crystal & space group & method & electron mass within layers [m_e] & electron density of states mass [m_e] & effective density of conduction states at 300 K [per cm³] & distance to the next conduction band [eV] & hole mass [m_e] & hole mass within layers [m_e] \\
\hline
ThS₂Br₂ & C2/m, #12 & r2SCAN+rVV10 & 3.9 & 4.4 & 2.3e+20 & 0.12 & 4.0 & 7.0 \\